{"compound": "rhombohedral AsLaSeSr", "space_group": "R3m", "system": "lanthanum-on-strontium antisite", "method": "HSE", "trap level Et − Ev (+1/0) [eV]": 1.35, "trap depth Ec − Et (+1/0) [eV]": 0.02}
{"compound": "monoclinic Bi10O24Se3", "space_group": "C2", "system": "oxygen interstitial", "method": "r2SCAN with HSE06 band edges", "remark": "further charges may be stable", "trap level Et − Ev (+1/0) [eV]": 0.95, "trap depth Ec − Et (+1/0) [eV]": 2.96, "trap level Et − Ev (0/-2) [eV]": 1.48, "trap depth Ec − Et (0/-2) [eV]": 2.43}
{"compound": "monoclinic Ca2NbO6Rh", "space_group": "P21/c", "system": "(010) slab, top layer a half layer of O, then a half layer of O, Ca, O, RhNb, O, Ca, 2 O, 2 O and Ca, from the bulk band edges", "method": "HSE", "E_vac − E_VBM [eV]": 7.02}
{"compound": "hexagonal close-packed Ru", "system": "neutral ruthenium vacancy, ruthenium-rich environment", "method": "r²SCAN", "energy of formation [eV]": 2.82}
{"compound": "orthorhombic AsInS3", "space_group": "Cmc21", "system": "interstitial hydrogen atom", "method": "HSE", "trap level Et − Ev (+1/-1) [eV]": 1.05, "trap depth Ec − Et (+1/-1) [eV]": 0.45}
{"compound": "calcio-olivine (Ca2O4Si)", "system": "calcium vacancy, at (0, 0, 0), Wyckoff 4a", "method": "HSE", "emission FWHM at 300 K for electron capture in charge state -1 [eV]": 0.75}
{"compound": "quadruple perovskite YCu3Fe4O12", "space_group": "Im-3", "system": "(211) surface, ending in YFeO2 (out of YCuFe2O2) over O and O and, on the other side, ending in O over CuFe (out of YCuFe2O2), O, O, O and Cu2Fe2O2", "method": "r2SCAN+U", "γ_avg [J m-2]": 1.43, "height of occupied surface states above the valence-band maximum (VBM) [eV]": 0.28, "energy of the lowest unoccupied surface state below the CBM [eV]": 0.44, "half the trace of the mean surface stress tensor (tensile positive) [N/m]": 0.7}
{"compound": "triclinic P4RuSi4", "space_group": "P1", "system": "(101) slab, top layer a half layer of P, then Si, from the bulk band edges", "method": "HSE", "E_vac − E_VBM [eV]": 5.31}